DFT results

Ba2Rh6SnAs (R-3) was studied in r2SCAN, where its elastic constant (C11) equals 184 GPa, its elastic constant (C12) equals 89.3 GPa, its elastic constant (C13) equals 76.2 GPa, its elastic constant (C33) equals 169 GPa, its elastic constant (C44) equals 16.8 GPa and its elastic constant (C14) equals -1.1 GPa. Within r2SCAN, SrFe4Al8 (I4/mmm) is found to have an elastic constant (C11) of 238 GPa, an elastic constant (C12) of 17.7 GPa, an elastic constant (C13) of 29.5 GPa, an elastic constant (C33) of 236 GPa, an elastic constant (C44) of 60.6 GPa and an elastic constant (C66) of 63.0 GPa.